DFT results

At the r²SCAN level, a neutral O monovacancy ($\mathrm{V_{O}}$) (next to 2 Sb and 1 Sc) in ScSbO$_4$ (No. 15) (24-site supercell) shows an average displacement of first-nearest-neighbor atoms away from the defect site of 0.018 Å and a max. displacement of host atoms of 0.397 Å.
At the r²SCAN level, a neutral Cu monovacancy ($\mathrm{V_{Cu}}$) in LaCuZnGa$_2$ (No. 119) (25-site supercell) shows an average displacement of first-nearest-neighbor atoms away from the defect site of 0.060 Å and a max. displacement of host atoms of 0.174 Å.
At the r²SCAN level, a neutral Rb monovacancy ($\mathrm{V_{Rb}}$) (site 1 of 2) in Rb$_2$CaThSe$_4$ (No. 10) (32-site supercell) shows an average displacement of first-nearest-neighbor atoms away from the defect site of 0.037 Å and a max. displacement of host atoms of 0.131 Å.
At the r²SCAN level, neutral In on the Co site ($\mathrm{In_{Co}}$) in Co$_4$InSe$_8$ (No. 216) (26-site supercell) shows an average displacement of first-nearest-neighbor atoms away from the defect site of 0.274 Å and a max. displacement of host atoms of 0.394 Å.
At the GGA-PBEsol level, a neutral Se monovacancy ($\mathrm{V_{Se}}$) (4-fold site) in CsUCuSe$_3$ (No. 63) (36-site supercell) shows an average displacement of first-nearest-neighbor atoms away from the defect site of 0.212 Å and a max. displacement of host atoms of 0.398 Å.
According to r²SCAN, a neutral Ir monovacancy ($\mathrm{V_{Ir}}$) in La$_2$Ir$_3$Ga (No. 166) (24-site supercell) has an average displacement of first-nearest-neighbor atoms away from the defect site of 0.018 Å and a max. displacement of host atoms of 0.139 Å.
According to r²SCAN, a neutral Cd monovacancy ($\mathrm{V_{Cd}}$) (site 1 of 3) in MgCdSSe (No. 156) (48-site supercell) has an average displacement of first-nearest-neighbor atoms away from the defect site of -0.171 Å and a max. displacement of host atoms of 0.177 Å.
At the r2SCAN+rVV10 level, a neutral Se monovacancy ($\mathrm{V_{Se}}$) (site 1 of 4) in Pt$_4$S$_3$Se$_4$Te (No. 8) (24-site supercell) shows an average displacement of first-nearest-neighbor atoms away from the defect site of 0.057 Å and a max. displacement of host atoms of 0.102 Å.
According to r²SCAN, a neutral Ge monovacancy ($\mathrm{V_{Ge}}$) (site 2 of 3) in Sn$_2$Si$_4$C$_3$Ge$_3$ (No. 6) (24-site supercell) has an average displacement of first-nearest-neighbor atoms away from the defect site of -0.322 Å and a max. displacement of host atoms of 0.484 Å.
According to r2SCAN+D3(BJ), neutral Sn on the S site ($\mathrm{Sn_{S}}$) (site 5 of 9) in Sn$_4$PtS$_9$Se (No. 156) (45-site supercell) has an average displacement of first-nearest-neighbor atoms away from the defect site of 0.061 Å and a max. displacement of host atoms of 0.915 Å.
According to r²SCAN, a neutral Cd-on-Th antisite in ThCdNAs (R-3m) (32-atom cell) has an average displacement of first-nearest-neighbor atoms away from the defect site of 0.198 Å and a max. displacement of host atoms of 0.209 Å.
According to r²SCAN, neutral Ca on the Pd site ($\mathrm{Ca_{Pd}}$) (10-fold site) in Ca$_2$Pd$_6$As$_3$ (No. 157) (33-site supercell) has an average displacement of first-nearest-neighbor atoms away from the defect site of 0.124 Å and a max. displacement of host atoms of 0.387 Å.